First-principles data

Lu3LaO6 (#146), constrained to the LaY3O6 lattice
functional: vdW-DF-C09
theoretical bandgap: 3.82 eV